First-principles data

When Ni_Fe in Ta2CrFe in #225 (1 out of 8) is calculated with PBEsol, the energy of substitution is 0.53 eV. When Pb_Sb (site 4 of 4) in Sb4Te3 in #12 (1 out of 24) is calculated with rev-vdW-DF2 (remark: doubtful: it includes the strain energy of another functional's geometry), the energy of substitution is -0.40 eV. We ran r2SCAN on Sb_Si (site 1 of 2) in MoSi7C8 in #119 (1 out of 14) and found that its energy of substitution is 4.02 eV. We ran r2SCAN on Pb_In (site 1 of 2) in In4GaAlAs6 in #21 (1 out of 8) (remark: doubtful) and found that its energy of substitution is 1.38 eV. We ran PBEsol on Pd_Pt in PtZn3 in #59 (1 out of 8) and found that its energy of substitution is 0.13 eV. We ran r2SCAN on Mn_Zr in Zr3Ti3Sn2Si in #189 (1 out of 9) and found that its energy of substitution is 1.76 eV. When Lu substituting for Ba in Ba2LaNbO6 in C2/m (1 in 6) is calculated with AM05 (remark: doubtful: it includes the strain energy of another functional's geometry), the energy of substitution is 0.76 eV. When Co substituting for Pt in PtNi3CuAl3 in P4mm (1 in 4) is calculated with PET-OMat-S (machine-learned potential), the energy of substitution is 1.01 eV. We ran LDA on Sb substituting for Al in Co2AlSi2 in P-3m1 (1 in 6) (remark: doubtful: it includes the strain energy of another functional's geometry) and found that its energy of substitution is 2.77 eV. We ran r²SCAN+D3(BJ)-ATM+SOC on W substituting for Ta in K3HfTa2O9 in P-3m1 (1 in 6) (remark: doubtful: it includes the strain energy of another functional's geometry) and found that its energy of substitution is 0.51 eV. We ran PET-OMat-S (machine-learned potential) on W_Ta in TaMo2CrN2 in #99 (1 out of 4) and found that its energy of substitution is 1.82 eV. When S substituting for Se (site 3 of 4) in SiSe2 in P21/c (1 in 32) is calculated with r²SCAN+D3(BJ), the energy of substitution is -0.44 eV.